Computed values

Q: What does AM05 give for neutral V_{Si} (next to 4 C) in CSi2 (space group I-4m2, No. 119) (54-atom supercell)?
A: The N(E) within ~0.4 eV of E_F is 0.183 states/eV per atom.

Task: estimate the PBEsol result for RuSi2TiV (space group Pmc21, No. 26).
Answer: N(E) within ~0.4 eV of E_F 0.876 states/eV per atom

Q: What does r2SCAN give for a neutral Sc vacancy in Mg7Sc (space group Fm-3m) (64-atom cell)?
A: The N(E) within ~0.4 eV of E_F is 0.648 states/eV per atom.

Task: estimate the HISS result for Sn4S7Te (space group Pm).
Answer: N(E) within ~0.4 eV of E_F 0.030 states/eV per atom

Q: What does TASK give for Au_{Cu} in Co2Cu3Ti3 (space group P-62m, No. 189) (1-in-9 replacement)?
A: The N(E) within ~0.4 eV of E_F is 0.561 states/eV per atom.

Q: What does r2SCAN give for ordered Sc2AgZn0.25Cd0.75 (space group Fmm2, No. 42)?
A: The N(E) within ~0.4 eV of E_F is 0.835 states/eV per atom and the mixing energy relative to Sc2AgZn and Sc2AgCd in the Pmma structure is 6.264 meV atom⁻¹.

Q: What does r2SCAN give for neutral Sr_{Ga} in Ga2Pt3Sr (space group P6/mmm, No. 191) (36-atom supercell)?
A: The N(E) within ~0.4 eV of E_F is 0.289 states/eV per atom.

Q: What does HISS give for Pb_{In} in Au2InSr (space group R-3m, No. 166) (1-in-8 replacement)?
A: The N(E) within ~0.4 eV of E_F is 0.381 states/eV per atom.

Task: estimate the r2SCAN result for a neutral Ag vacancy (site 3 of 3) in Ba2Ag4SnGe3 (space group P-4m2) (40-atom cell).
Answer: N(E) within ~0.4 eV of E_F 0.478 states/eV per atom

Task: estimate the LDA result for As_{P} in CaCu2P2 (space group I4/mmm, No. 139) (1-in-18 replacement).
Answer: N(E) within ~0.4 eV of E_F 0.288 states/eV per atom

Q: What does PBEsol give for Ti substituting for In in PdIn (space group Pm-3m) (12.5% Ti)?
A: The N(E) within ~0.4 eV of E_F is 0.472 states/eV per atom.

Task: estimate the BEEF-vdW result for a neutral Te vacancy (next to 6 Sb) in AgSbTe2 (space group P-3m1) (36-atom cell) (remark: doubtful: the cells may differ in a second way, such as a distortion that only some of them made, so their differences needn't come from the stated change).
Answer: N(E) within ~0.4 eV of E_F 0.398 states/eV per atom

Q: What does PBEsol give for MgLa2Ir3Ga4 (space group P-4m2)?
A: The N(E) within ~0.4 eV of E_F is 0.667 states/eV per atom.

Task: estimate the HSE06 result for EuGa2Zn2 (space group P4/nmm, No. 129) (remark: doubtful).
Answer: N(E) within ~0.4 eV of E_F 0.333 states/eV per atom

Q: What does r2SCAN give for Nb_{Ta} in MnPt2Ta (space group I4/mmm, No. 139) (1-in-9 replacement)?
A: The N(E) within ~0.4 eV of E_F is 0.551 states/eV per atom, the electron spin polarization in an energy window around E_F is -42.90 %, the net spin magnetization integrated over the cell is 27.8 μ_B and the maximum local spin moment is 3.591 μ_B.

Task: estimate the LDA result for neutral V_{In} (next to 6 In and 6 Mg) in In3Mg2 (space group R-3m, No. 166) (35-atom supercell).
Answer: N(E) within ~0.4 eV of E_F 0.394 states/eV per atom

Q: What does PBEsol give for As_{Fe} in CsCl-type FeSi (1-in-16 replacement)?
A: The N(E) within ~0.4 eV of E_F is 0.614 states/eV per atom.

Task: estimate the HSE12s result for Pb substituting for Sn in ZrRhSn (space group P-62c) (1 in 12).
Answer: N(E) within ~0.4 eV of E_F 0.284 states/eV per atom

Task: estimate the LDA result for P_{Se} in a sheet of PtS4Se2Ta2 (1-in-10 replacement).
Answer: N(E) within ~0.4 eV of E_F 0.154 states/eV per atom

Q: What does BEEF-vdW give for AuBaGeZn2 (space group I4mm, No. 107)?
A: The N(E) within ~0.4 eV of E_F is 0.399 states/eV per atom.

Task: estimate the r2SCAN result for Cu2GaPtSc4 (space group R-3m, No. 166).
Answer: N(E) within ~0.4 eV of E_F 0.616 states/eV per atom

Task: estimate the PBEsol result for Sb_{Sn} (site 3 of 3) in AuCuSn2 (space group P-1, No. 2) (1-in-12 replacement).
Answer: N(E) within ~0.4 eV of E_F 0.371 states/eV per atom

Task: estimate the LDA result for neutral O_{i} in I3OW (space group P42/mnm, No. 136) (40-atom supercell).
Answer: N(E) within ~0.4 eV of E_F 0.599 states/eV per atom

Q: What does HISS give for ScZr2Al (space group P4/mmm)?
A: The N(E) within ~0.4 eV of E_F is 0.846 states/eV per atom.